Calculated properties

A surface Hf atom (bonded to 6 O, and to O of the adsorbate; 1.6 Å below the adsorbate-free surface's top heavy atom) beside the adsorbed product of the step O-H* + Ir(acac)3 → O-Ir(acac)2* + Hacac on hydroxylated monoclinic HfO2(-111), with 2.3 terminal OH and 2.3 bridging OH per nm² (coverage 0.76 per nm²) was studied in r²SCAN ΔSCF on r²SCAN+rVV10 geometries (remark: its lab check passed, but had no case like this; the product may have lower forms; less sure for a transition metal in a compound), where its ΔBE(Hf 4f7/2) vs. the substrate peak equals 0.12 eV, its initial-state term of ΔE_B(Hf 4f7/2) relative to the substrate line equals 0.14 eV and its final-state contribution to the Hf 4f7/2 core-level shift relative to the substrate peak equals -0.02 eV.
A Hf atom (in C9H24HfN3; bonded to 3 N, and to O of the surface) of the adsorbed product of the step O-H* + Hf(NEtMe)4 → O-Hf(NEtMe)3* + HNEtMe on Al2O3(0001) (α phase, hydroxylated, terminal OH: 5.1 nm⁻², bridging OH: 5.1 nm⁻²) (adsorbed at an areal density of 0.73/nm²) was studied in r²SCAN ΔSCF on r²SCAN+rVV10 geometries (remark: not checked against measurements; the product may have lower forms; less sure for a transition metal in a compound), where its Hf 4f7/2 core-level shift with respect to Hf bound to 4 N in gas-phase TEMAH equals -0.20 eV, its initial-state core-level binding-energy shift of Hf 4f7/2 relative to Hf bonded to 4 N in TEMAH gas equals 0.24 eV and its final-state (screening) contribution to the Hf 4f7/2 core-level shift relative to Hf bonded to 4 N in gaseous Hf(NEtMe)4 equals -0.44 eV.
A Hf atom (in C4H12HfN2; bonded to 2 N, and to 4 O of the surface) of the adsorbed product of the step O-H* + O-Hf(NMe2)3* → (O)2Hf(NMe2)2* + HNMe2 (earlier: Hf(NMe2)4 binds at O-H and loses NMe2 as HNMe2) on hydroxylated m-ZrO2(-111) at a bridging OH coverage of 4.5 nm⁻² (adsorbed at an areal density of 0.75/nm²) was studied in HSE06 ΔSCF on r²SCAN+rVV10 geometries (remark: not checked against measurements; the product may have lower forms; less sure for a transition metal in a compound), where its Hf 4f7/2 binding energy shift relative to Hf bonded to 4 N in gas-phase Hf(NMe2)4 equals -0.29 eV.